1. TaWCo<sub>6</sub> (space group #187), -3% [0001] uniaxial strain: EAM (force field) energy relative to the unstrained structure 9.685 meV/atom, σ (uniaxial, tension positive) -8.410 GPa
2. SrPbSn<sub>2</sub>O<sub>6</sub> (space group #38): PBE0 theoretical bandgap 3.31 eV